Computed values

r²SCAN+U run on monoclinic potassium chromium trifluoride finished: formation energy = -2.87 eV per atom
DFT-PBEsol run on ThTi₂H₆ in R3̄m, No. 166 finished: calculated density = 7.04 g/cm^3, density of states at the Fermi level = 0.33 per eV per atom
AFQMC on cohesion (against r²SCAN) run on tetragonal Sr₂MgTeO₆ finished: ΔE_coh (AFQMC − DFT) = -0.07 eV per atom
DD-r²SCANH with spin-orbit coupling run on LiRhS₂ in P3̄m1, No. 164 finished: DD-r²SCANH direct–fundamental gap difference Eg,dir − Eg = 0.23 eV
DFT-r2SCAN run on CaNi₆Be₆ in I4/mmm, No. 139 finished: calculated density = 5.45 g/cm^3, signed distance to the hull of all other phases (positive above) = 119 meV per atom, cohesive energy per atom = 4.37 eV per atom, density of states at the Fermi level = 0.40 per eV per atom
PBEsol+DMFT at 600 K run on AgAs2O6 in C2/m, double counting: following, kelvin: 600 finished: relative spectral weight of the magnetic ions at the poorer edge of that gap = 46 %
r²SCAN+U run on FeThI₅Br in Cc, No. 9 (remark: the magnetic order is undecided) finished: magnetic moment per atom = 0.00 μB/atom
DFT-r2SCAN run on AgCrSe₂ (silver chromium diselenide) in R3m, No. 160 finished: atomic volume = 20.4 Å³/atom
DFT-r2SCAN run on BaCaCu₃O₅ in Cmmm, No. 65 finished: largest site-resolved magnetic moment = 0.50 μB, saturation magnetisation μ_0M_s = 0.00 T, E(lowest non-FM order) − E(FM) = -70 meV per magnetic atom
DFT-r2SCAN run on HoThSe₂ in R3̄m, No. 166 finished: formation energy = -1.85 eV per atom
a learned potential, on a structure that the potential relaxed and DFT didn't run on TiMo₂C₂ in Pnma, No. 62 finished: V_MLIP (MLIP-relaxed geometry, not DFT-relaxed) = 11.42 Å³/atom, MLFF formation energy E_form of the MLFF-optimised structure without DFT re-optimisation = -0.449 eV per atom, ΔE_MLIP vs. competing phases (MLIP-relaxed, not DFT-relaxed) = 26 meV per atom
r²SCAN+U, with Eu²⁺ and U = 5 eV run on EuMgPBr in P6₃mc, No. 186 finished: position of the lowest unoccupied 4f level (r2SCAN+U) = 9.7 eV, position of the highest occupied 4f level (r2SCAN+U) = -0.5 eV